First-principles data

Compound  Space group  Theory  Shear modulus [GPa]  Young's modulus [GPa]
rhombohedral BiSr2Cl  R-3m  r2SCAN+rVV10  14  35
Ba2PCl  R-3m  r2SCAN+rVV10  18.5  46.4
vacancy-ordered double perovskite Cs2SnCl6  Fm-3m  r2SCAN+rVV10  9  22
Ca2SbCl  R-3m  r2SCAN+rVV10  15  38
Heusler Co2MnSi  Fm-3m  r2SCAN  129  328
inverse Heusler CoMn2Si  -  r2SCAN  116  283